DFT results

Within r²SCAN, Ti2Nb6Rh (C2/m, No. 12) is found to have an imaginary part of the dielectric constant due to interband transitions at 3 eV of 17 and an imaginary part of the dielectric constant due to interband transitions at 5 eV of 14.
Within r²SCAN, Ba2PtSi3 (Fmmm) is found to have an imaginary part of the dielectric constant due to interband transitions at 3 eV of 11 and an imaginary part of the dielectric constant due to interband transitions at 5 eV of 6.0.
Ba3Au4Al4 (I-43m, No. 217) was studied in r²SCAN, where its imaginary part of the dielectric constant due to interband transitions at 3 eV equals 8.8 and its imaginary part of the dielectric constant due to interband transitions at 5 eV equals 4.9.
Ca2LaPt9 (R-3m, No. 166) was studied in r²SCAN, where its imaginary part of the dielectric constant due to interband transitions at 3 eV equals 13 and its imaginary part of the dielectric constant due to interband transitions at 5 eV equals 6.3.
ErAu (Pm-3m) was studied in r²SCAN, where its imaginary part of the dielectric constant due to interband transitions at 3 eV equals 6.9 and its imaginary part of the dielectric constant due to interband transitions at 5 eV equals 6.5.
ZrPd6Ag (P4/mmm, No. 123) was studied in r²SCAN, where its imaginary part of the dielectric constant due to interband transitions at 0.5 eV equals 43, its imaginary part of the dielectric constant due to interband transitions at 0.75 eV equals 35, its imaginary part of the dielectric constant due to interband transitions at 1 eV equals 40, its imaginary part of the dielectric constant due to interband transitions at 1.25 eV equals 23, its imaginary part of the dielectric constant due to interband transitions at 1.5 eV equals 18 and its imaginary part of the dielectric constant due to interband transitions at 2 eV equals 27.
La3Ge3Cl2 (C2/m, No. 12) was studied in r²SCAN+rVV10, where its imaginary part of the dielectric constant due to interband transitions at 3 eV equals 11 and its imaginary part of the dielectric constant due to interband transitions at 5 eV equals 6.4.
ScSe (P-6m2, No. 187) was studied in r²SCAN, where its imaginary part of the dielectric constant due to interband transitions at 3 eV equals 6.1 and its imaginary part of the dielectric constant due to interband transitions at 5 eV equals 12.
Sc2MgAu4In (R-3m, No. 166) was studied in r²SCAN, where its imaginary part of the dielectric constant due to interband transitions at 0.5 eV equals 136, its imaginary part of the dielectric constant due to interband transitions at 0.75 eV equals 53, its imaginary part of the dielectric constant due to interband transitions at 1 eV equals 31, its imaginary part of the dielectric constant due to interband transitions at 1.25 eV equals 21, its imaginary part of the dielectric constant due to interband transitions at 1.5 eV equals 13 and its imaginary part of the dielectric constant due to interband transitions at 2 eV equals 10.
Within r²SCAN, Zr5Ir2Bi2 (Cmce, No. 64) is found to have an imaginary part of the dielectric constant due to interband transitions at 3 eV of 18 and an imaginary part of the dielectric constant due to interband transitions at 5 eV of 12.
Within r²SCAN, Sc4TeSe2 (Cmcm) is found to have an imaginary part of the dielectric constant due to interband transitions at 0.5 eV of 73, an imaginary part of the dielectric constant due to interband transitions at 0.75 eV of 41, an imaginary part of the dielectric constant due to interband transitions at 1 eV of 27, an imaginary part of the dielectric constant due to interband transitions at 1.25 eV of 20, an imaginary part of the dielectric constant due to interband transitions at 1.5 eV of 18 and an imaginary part of the dielectric constant due to interband transitions at 2 eV of 13.
Sr4Ca3Sn3N2 (Cmmm, No. 65) was studied in r²SCAN, where its imaginary part of the dielectric constant due to interband transitions at 3 eV equals 13 and its imaginary part of the dielectric constant due to interband transitions at 5 eV equals 5.0.